First-principles data

At the vdW-DF2 level, Ba2O4V in I4/mmm shows a near-Fermi-level density of states (DOS, window half-width ≈ 0.2 eV) of 0.485 states/eV per atom, a DOS spin polarization near EF of 95.25 % and a max. atomic spin moment ms of 0.904 μ_B.

At the r²SCAN level, CuIr3 in Cmmm (uniaxial strain ∥ [100]: +1.2%) shows a cell volume per atom of 14 A^3/atom.

According to LDA, CoSi in Pnma (-0.5% uniaxial strain along [010]) has a cell volume per atom of 11 A^3/atom.

According to LDA, InPd2Pt in P4/mmm has a theoretical VBM–CBM gap of 0.0 eV.

At the r²SCAN level, Au2Li2S4Ti in I-42m shows an E_form of -1.0 eV/atom.

According to PET-OMat-S (machine-learned potential), SiC in P42/mnm has a lattice thermal conductivity (κxx + κyy + κzz)/3 at 300 K of 344.4 W/(m·K), a lattice contribution to the thermal conductivity normal to the c axis at 300 K of 288.1 W/(m·K), a c-axis lattice thermal conductivity at 300 K of 456.9 W/(m·K) and an average κL at 300 K (isotopically pure) of 375.5 W/(m·K). As measured, SiC (4H, P63mc) has a thermal conductivity of 5 W/(cm K) and a thermal conductivity of 345 W/(m K) (single crystal, along c, 300 K, semi-insulating). As measured, SiC (6H, P63mc) has a thermal conductivity of 4.9 W/(cm K) (in the basal plane, 298 K).

At the G0W0+BSE level, rock-salt MgSe in Fm-3m (+1.8% shear strain between [110] and [001]) shows an index of refraction n at a wavelength of 589 nm accounting for electron-hole attraction of 2.689. Experimentally, unstrained MgSe (rock salt, Fm-3m) has a refractive index of 2.44 (at 589 nm).

According to r²SCAN, Al3CuMo4 in P3m1 (lattice fixed to that of Ti4CuAl3) has a near-Fermi-level density of states (DOS, window half-width ≈ 0.2 eV) of 0.793 states/eV per atom.

According to LDA, Ag2BInO4 in I-4 has a theoretical VBM–CBM gap of 0.0 eV.

At the LDA level, Ni2Ge in P63/mmc (-1% biaxial strain in the (0001) plane) (remark: without LO-TO splitting) shows a highest Γ-point phonon frequency of 324 cm-1.

At the r2SCAN+D3(BJ) level, AlSCl in P3m1 (+0.5% uniaxial strain along [1-100]) shows a lowest optical phonon frequency at Γ (imaginary shown as negative) of 79.50 cm-1.

According to GGA-PBEsol, AgBF4 (silver(I) tetrafluoroborate) in Cmcm (remark: without LO-TO splitting) has a highest Γ-point phonon frequency of 1049 cm-1.

At the LDA level, CrRbS2 in R3m ((10-10)-plane biaxial strain: +2%, cell clamped out of plane) shows a max. atomic spin moment ms of 2.874 μ_B, a strain energy of 7.987 meV/atom and a mean biaxial stress (tension positive) of 3.079 GPa.

According to r2SCAN+D4, Ba5CaGa2O2 in I4/mmm (remark: doubtful: the cell and its end members may not have kept one structure) has a ΔH_mix relative to Ca3GaO (Pm-3m) and Ba3GaO (Pm-3m) of 23.14 meV/atom.

At the GGA-PBEsol level, GaRh in Pm-3m (lattice fixed to that of CoGa) shows a near-Fermi-level density of states (DOS, window half-width ≈ 0.2 eV) of 0.300 states/eV per atom and an average electron speed at the Fermi level of 5.599 10⁵ m/s.

At the vdW-DF3-opt1 level, Ba3Si16Sr5 in Pm (remark: doubtful: it includes the strain energy of another functional's geometry) shows a ΔH_mix relative to BaSi2 (Pnma) and SrSi2 (Pnma) of 29.16 meV/atom.

According to HSE, CaLuRh2 in Cmmm has a near-Fermi-level density of states (DOS, window half-width ≈ 0.4 eV) of 0.255 states/eV per atom.

According to r²SCAN, TiW4 in I4/m has a cell volume per atom of 16 A^3/atom.

According to BLYP, Li2O (lithia) in Fm-3m (+4.5% axial strain along [001] at fixed cross-section) has a strain energy of 9.938 meV/atom and a σ (uniaxial, tension positive) of 8.577 GPa.

According to GGA-PBEsol, AgAu3Ca8 in P422 has an E_form of -0.5 eV/atom.

At the r2SCAN+rVV10 level, Au6BSn2 in Fm-3m shows a near-Fermi-level density of states (DOS, window half-width ≈ 0.2 eV) of 0.296 states/eV per atom.

According to r²SCAN, Ge2SiSn in Pm (uniaxial strain ∥ [010]: -1%) has a cell volume per atom of 25 A^3/atom.

At the r²SCAN level, Co4Fe3Ge in P4/mmm shows a cell volume per atom of 12 A^3/atom.

At the r²SCAN level, CaCd2GeSi in I4mm shows a near-Fermi-level density of states (DOS, window half-width ≈ 0.2 eV) of 0.378 states/eV per atom, an intraband plasma frequency ωp (isotropic average) of 4.308 eV, a free-carrier plasma energy in the ab plane of 3.910 eV, a bare c-axis plasma frequency ωp,c of 5.009 eV, a ρ0λ averaged over transport directions of 17.86 10⁻¹⁶ Ω m² and a ρ0λ within the basal plane of 24.04 10⁻¹⁶ Ω m².

According to HSE, As2Ga4NP in P-42m (remark: doubtful) has a theoretical VBM–CBM gap of 0.4 eV.

At the WC level, Br2CdCl2K2 in I4/mmm (lattice fixed to that of Rb2CdCl2Br2) (remark: without LO-TO splitting) shows a highest Γ-point phonon frequency of 241 cm-1.

At the MACE-MPA-0 (machine-learned potential) level, Ni3GaSi2 in P6/mmm (remark: without LO-TO splitting) shows a highest Γ-point phonon frequency of 384 cm-1.

At the optB86b-vdW level, BaInOSr2 in P4/mmm shows a cell volume per atom of 29 A^3/atom.

At the HSE level, CHf2N2Nb2 in Imm2 shows a cell volume per atom of 13 A^3/atom.

According to HSE, RuTi3 in Cmcm (remark: doubtful: it includes the strain energy of another functional's geometry) has a relative total energy (Immm phase taken as zero) of 49.91 meV/atom.

At the B1WC level, MgPbSe2 in R3m shows a theoretical VBM–CBM gap of 2.2 eV.

According to r²SCAN, wurtzite CdTe in P63mc (+3% biaxial strain in the (11-20) plane, other dimensions held) has a strain energy of 16.88 meV/atom and a mean biaxial stress (tension positive) of 2.402 GPa.